- ScTaC$_{2}$ (scandium tantalum carbide) (space group R$\bar{3}$m), (11$\bar{2}$0)-oriented surface, 4.8 Å film: PBEsol work function 3.95 eV